DFT results

With DFT (r2SCAN), we obtain for Ge at the Σ19 (116)[11̄0] STGB in bcc Mo (one solute per 0.61 nm² of boundary area) (remark: this method missed its lab check) a segregation energy at the most stable site, relative to a substitutional site in bulk Mo (negative = favorable segregation) of -1.43 eV.

With DFT (r2SCAN), we obtain for Cr at the Mo(001)/TiN(001) coincidence interface (solute on the most compressed Mo site, one per 0.79 nm², 8:9 cell match, 45° rotation, TiN strain -0.7% and -0.7%) (remark: not checked against measurements; an idealized interface, with no sites tried inside the TiN) a ΔE_seg (bulk Mo substitutional reference, negative = exothermic segregation) of -0.63 eV.